Calculated properties

When Te on Al's site at the intrinsic stacking fault on (111) in Al (Fm-3m) is calculated with r2SCAN (VASP), the Bader charge of Te (on the site nearest the fault plane) is -1.5 e, the shortest Te-Al distance (on the site nearest the fault plane) is 2.915 Å, the displacement of Te off its site (on the site nearest the fault plane) is 0.03 Å, the Bader charge of Te (far from the fault) is -1.6 e, the shortest Te-Al distance (far from the fault) is 2.914 Å and the displacement of Te off its site (far from the fault) is 0.00 Å.

When a Te atom (bonded to 2 C) of gaseous diisopropyltellurium (Te(iPr)2) (molecule in isolation) is calculated with r2SCAN on r2SCAN+rVV10 geometries, the Bader charge of Te (ground state) is 0.30 e and the Bader charge of Te (with the core hole, counting its charge) is 0.40 e.

When (111) cleavage with Te replacing Si atoms at the fracture plane in silicon (Si) (Fd3̄m) (tellurium sheet concentration 1.95/nm², equivalent to 1 in every 4 primitive planar cells, neutral supercell, to be split at an interlayer distance of 2.36 Å, Te in the still intact crystal) is calculated with r2SCAN meta-GGA, the Bader charge of Te is -0.52 e, the shortest Te-Si distance is 2.615 Å and the expansion normal to the sheet is 0.11 Å.

When Te substituting for Si at an intrinsic stacking fault (ISF) on (111) in silicon carbide (SiC) (F4̄3m) (net charge 0 e) is calculated with r2SCAN (VASP) (remark: the charge may not stay on the guest), the Bader charge of Te (on the site nearest the fault plane) is 1.5 e, the shortest Te-C distance (on the site nearest the fault plane) is 2.075 Å, the displacement of Te off its site (on the site nearest the fault plane) is 0.01 Å, the Bader charge of Te (far from the fault) is 1.5 e, the shortest Te-C distance (far from the fault) is 2.051 Å and the displacement of Te off its site (far from the fault) is 0.01 Å.